Simulation summary

Vacancy-mediated F diffusion on the N sublattice in c-BN (path: the lowest for long-range travel, charge +3) was studied in HSE06 (remark: the pair may not be bound; a rival form or path lies close; not checked against measurements), where its migration volume (positive if pressure raises the barrier) equals 3.3 Å³, its slope of the migration barrier with tensile biaxial strain in the (001) plane (minimum over orientations) equals -371 meV/%, its slope of the migration barrier with tensile biaxial strain in the (001) plane (maximum over orientations) equals 46 meV/%, its slope of the migration barrier with tensile strain under uniaxial stress along [110] (minimum over orientations) equals -365 meV/% and its slope of the migration barrier with tensile strain under uniaxial stress along [110] (maximum over orientations) equals 47 meV/%.
A Ta atom (in Br5Ta; bonded to 5 Br, and to O of the surface) of reacted TaBr5 (turned into Br5HOTa (with OH from the slab, with no bond to the surface)) on hydroxylated α-Al2O3(0001) surface with 15.3 bridging OH groups per nm² (adsorbed at an areal density of 0.73/nm²) was studied in HSE06 ΔSCF on r²SCAN+rVV10 geometries (remark: not checked against measurements; other products may be lower; less sure, as electrons probably drifted into a level that the hole pulls down; less sure for a transition metal in a compound), where its core-level Ta 4f7/2 binding-energy shift (relative to Ta bonded to 5 Br in gaseous TaBr5) equals -2.47 eV.
Within r²SCAN+rVV10, polar o-HfO2 with 6.25% of the cations replaced by Nd and 1.56% of the O sites left vacant as compensation (ε = 0% (biaxial), (111) film, Hf30Nd2O63 SQS supercell, uniform P reversal, spacer and polar layers trading places) is found to have a mean travel of the anions relative to the cations of 0.531 Å and an effective charge of an anion over its travel of -1.94 e.
Pd on Ta's site in B-Ta2O5 (space group C2/c) (with the pure elements as reservoirs) was studied in HSE06 (remark: an unsure finite-size correction; a hybrid suits this metal reservoir poorly; not checked against measurements), where its formation energy with Fermi level at valence band top (charge -5) equals 26.82 eV.
Mn_2/W2N(001), tetragonal β-Mo2N prototype, unterminated (lowest-energy configuration found, surface reaction allowed) was studied in PBEsol (remark: it reacts with the surface, and a lower structure may well be missing; its magnetic state differs between methods; the surface is metastable, as it has a lower form), where its shortest Mn-Mn distance within the cluster equals 2.54 Å, its shortest distance to a surface N atom equals 1.80 Å, its net Bader charge on the cluster equals 0.22 e, its net Hirshfeld spin moment on the cluster equals 3.4 μB and its adhesion energy against the free cluster frozen in this shape (positive if bound) equals 7.87 eV.
Within HSE06 on r²SCAN geometries, an O atom (bonded to 3 Ga; 3.17 Å from the defect) at an O vacancy (charge +2; the missing O was bonded to 2 Ga and 1 Zn; nearest metals Ga at 2.0 Å, Ga at 2.4 Å, Zn at 2.9 Å, Ga at 3.0 Å and Zn at 3.7 Å) in amorphous Ga-Zn mixed oxide with a molar Ga-to-Zn ratio of 2:1 (remark: such values missed their lab check; a learned potential made the glass; includes a lasting rearrangement of the glass) is found to have a quadrupole coupling C_Q of ¹⁷O of 5.17 MHz.
Within r²SCAN+rVV10//rev-vdW-DF2, the reaction RhO(Cp)* → Rh(Cp)* + O* on Rh(100) (remark: this method puts whole depositions too far uphill; a bond is so stretched that an adsorbate may be little more than its pieces) is found to have a reaction energy (each species adsorbed separately) of 0.06 eV.
Within HSE06 on r²SCAN geometries, an O atom (bonded to 3 Ga at 1.86 to 1.89 Å) in amorphous In-Ga mixed oxide with a molar In-to-Ga ratio of 1:2 (quenched, defect-free, sample ID 4) (remark: such values missed their lab check; a learned potential made the glass) is found to have a quadrupole coupling C_Q of ¹⁷O of 7.25 MHz.
Within HISS, interstitial H near the interface of amorphous Al2O3 on monolayer WSe2 (0.4 Å into the monolayer WSe2 from interface 2, bonded to 1 O at charge +1, bonded to 1 Al at charge -1, Fermi level at the VBM of monolayer WSe2, against H2 molecules) (remark: one site in one model; includes a wider rearrangement of the stack; not converged with the cell's size; its depth differs with its charge; not checked against measurements) is found to have a formation energy (charge +1) of -0.81 eV.
Within RPBE at r²SCAN's lattice, the (Sr_La–N_O) defect complex in hexagonal La2O3 (space group P-3m1) (+3 charge state, O site with coordination number 4, point group C1, pseudo-Cs) is found to have a mean distance from N to 2 O neighbours (for the defect's N) of 1.378 Å.
dissociation of adsorbed SiH3N(CH3)2 into SiH2N(CH3)2* and H* on Si-terminated CoSi2(111) bearing 6.3 CH2CHCH2 per nm² (1.12 nm² of surface per periodic cell) was studied in optB88-vdW//rev-vdW-DF2 (remark: the same calculation in rev-vdW-DF2 missed its lab check on clean surfaces' barriers; the surface itself rearranges; the search may have missed a lower arrangement of the layer; no saddle, and the path may rise further), where its energy of the proposed path's top above the adsorbed reactant equals 1.81 eV and its energy of the proposed path's top relative to the gas-phase reactant equals 1.24 eV.
A surface O atom (bonded to H and Si, and to Ti of the adsorbate; donating an H bond to O; 0.1 Å above the adsorbate-free surface's top heavy atom) beside intact adsorbed TiI4 on (OH + H)/Si(100)-(2×1) (one pair per dimer, all OH on one side of the row) (adsorbed at an areal density of 0.85/nm²) was studied in r²SCAN ΔSCF on r²SCAN+rVV10 geometries (remark: its lab check passed, but had no case like this; the surface is metastable, as it has a lower form), where its core-level O 1s binding energy (from the vacuum level of the adsorbate-free surface, calibrated to one measured line) equals 536.99 eV.
The reaction O-H* + O-Al(OMe)2* → (O)2Al(OMe)* + MeOH (later ligand exchange; following O-H* + Al(OMe)3 → O-Al(OMe)2* + MeOH; the grafted Al is bonded to one O and one OH of the surface) on amorphous SiO2 surface with 4.1 OH groups per square nanometer (calculated in a cell of 1.45 square nanometers) was studied in HSE06-D3(BJ)//r²SCAN+rVV10 (remark: r2SCAN+rVV10 missed its lab check on barriers; one patch of a glass that a learned potential made), where its activation barrier equals 0.14 eV, its reverse barrier (from the adsorbed products) equals 0.26 eV and its overall barrier (largest rise from any state to a later one, desorption included) equals 1.70 eV.
Within rev-vdW-DF2, C2H5-precovered Ru(10-15) (5.9 C2H5 per nm²) with adsorbed HCOOH (1.35 nm² of surface per periodic cell) (remark: this method missed its lab check on clean surfaces; the layer rearranges into a higher form than its reference, and a lower one may exist; the layer has a lower arrangement that the search missed; the search may have missed a lower arrangement of the layer) is found to have an adsorption energy (negative if bound) of -0.48 eV.
Within ωB97M-V/SMD//B3LYP-D4, the transition state in the aqueous cleavage of the Si-Si bond of SiH-Si at a corner of a ten-atom cage cut from silicon and capped with H, as on a (111) face (a cluster model of silicon) by acid hydrolysis with H3O⁺ (3 further explicit waters, etchant at 1 mol/L, direct path with no adduct; at this point: Si-O forms, Si-Si breaks and H transfer) is found to have a Si-Si Wiberg bond order (bond to the leaving group) of 0.14, an intrinsic atomic orbital charge on the central Si of 0.55 e, an intrinsic atomic orbital charge on the leaving Si of -0.17 e and a Si-O Wiberg bond order (forming bond) of 0.52.
Within DD-r²SCAN, a Tc_Al center in w-AlN (net magnetization 5 μB (q = -1), 4 μB (q = -2)) (remark: such values missed their lab check) is found to have a vertical emission energy if radiative (electron capture at charge -1) of 0.11 eV, a vertical photoionization energy (electron release from charge -2) of 1.74 eV, a vertical emission energy if radiative (hole capture at charge -2) of 4.91 eV and a vertical photoionization energy (hole release from charge -1) of 6.53 eV.
Within r²SCAN+rVV10, a ferroelectric o-phase (Pca21) Hf0.5Zr0.5O2 (001) layer between two grounded Ti-terminated TiN (111) contacts (8 cation planes thick, ordered alloy, rock-salt TiN strained to fit the film, abrupt single-domain model, polarization counted from cubic fluorite, with V in place of all the outermost cations and 1/2 O added for each outermost cation at its top interface, polarized away from the top interface, at the interface that the polarization points toward) (remark: not checked against measurements; some inner layers became distorted; the film reconstructed here) is found to have an areal density of contacts from the film's Zr to the electrode's Ti of 13.9 per nm², a shortest length of contacts from the film's Zr to the electrode's Ti of 2.93 Å and a mean length of contacts from the film's Zr to the electrode's Ti of 3.39 Å.
A surface Al atom (bonded to 3 Al, and to F and N of the adsorbate; 1.1 Å above the adsorbate-free surface's top heavy atom) beside reacted NF3 (split into N (on Al) and 3 × F (on Al)) on bare Al(111) surface (adsorbed at an areal density of 0.91/nm²) was studied in r²SCAN+rVV10 (remark: other products may be lower), where its shortest bond length Al-Al equals 2.72 Å, its longest bond length Al-Al equals 2.85 Å, its bond length Al-F (to the adsorbate) equals 1.66 Å and its bond length Al-N (to the adsorbate) equals 1.88 Å.
Within B3LYP-D4/C-PCM, the first intermediate in the aqueous cleavage of the Si-Si bond of SiH3-SiH3 (a cluster model of silicon) by HF2⁻ (4 further explicit waters, etchant at 1 mol/L, associative path; at this point: adduct) is found to have a Si-Si distance (bond to the leaving group) of 2.444 Å, a Si-F distance (new bond) of 1.919 Å and an angle between the new bond and the bond to the leaving group of 178 degrees.
An O atom (neighbours In at 2.16 Å (which has 5 O), In at 2.21 Å (6 O), In at 2.27 Å (6 O), In at 2.29 Å (6 O)) in amorphous In-Zn mixed oxide with a molar In-to-Zn ratio of 5:1 (quenched, defect-free, sample ID 4) was studied in r²SCAN ΔSCF (remark: not checked against measurements; a learned potential made the glass), where its core-level O 1s binding-energy shift (relative to its element's mean in the defect-free film) equals 0.04 eV.
a SnSe2-supported SnSSe layer (Se-Sn-S bottom to top) in the registry halfway between AbC AbC and AbC BcA (anion positions in capital letters, lowest plane first, strained to remove the lattice mismatch) was studied in optB86b-vdW (remark: not checked against measurements; sensitive to the choice of valence shells), where its energy relative to AbC AbC stacking equals 30.92 meV per unit cell and its interlayer spacing between the facing atomic planes equals 3.176 Å.
Within r2SCAN, CuPd (space group Pm-3m) (in tension along [111], other stresses relaxed) (remark: past the first instability in r2SCAN) is found to have a true tensile stress (at 10% tensile strain) of 14.3 GPa, a true tensile stress (at 12.5% tensile strain) of 15.6 GPa, a true tensile stress (at 15% tensile strain) of 16.4 GPa, a true tensile stress (at 17.5% tensile strain) of 16.8 GPa, a true tensile stress (at 20% tensile strain) of 16.8 GPa and a true tensile stress (at 22.5% tensile strain) of 16.6 GPa.
Within PW6B95-D3(BJ)//ωB97X-D3(BJ), the reactant complex of the gas-phase abstraction Ru(cymene)(chd) + CH3 → Ru(cyclo[C(CH(CH3)2)CHCHC(CH2)CHCH])(chd) + CH4 (doublet; chd: 1,3-cyclohexadiene, cymene: p-cymene) (remark: not checked against measurements) is found to have an enthalpy at 298 K relative to the separated reactants of -5.0 kJ/mol.
An ordered monolayer of the phosphonic acid C18H39O3P (R-PO(OH)2 → RPO3H* + H*, R = octadecyl, H* on a surface anion) on bare rutile TiO2(110) (2.61 molecules per nm², 1 per cell) was studied in r²SCAN+rVV10 on rev-vdW-DF2 geometries (remark: this kind of calculation missed its lab check; sensitive to the slab's thickness; such changes were mostly too negative), where its change in work function on coating (the step in the vacuum level, with no band bending) equals -1.19 eV.